| compound | case | functional | remark | principal component of A(¹⁷⁷Hf) with the smallest absolute value [MHz] | intermediate-magnitude principal value of the ¹⁷⁷Hf hyperfine tensor [MHz] | principal component of A(¹⁷⁷Hf) with the largest absolute value [MHz] |
|---|---|---|---|---|---|---|
| monoclinic hafnium oxide | Hf-site W, charge -1, spin 3/2, about C1 symmetry, nucleus: Hf with 7 O at 2.05 to 2.26 Å, 3.37 Å from the atom with the most spin | HSE | hardly checked against measurements for such a metal; the isotropic part lacks core polarization | 4.84 | 5.23 | 5.30 |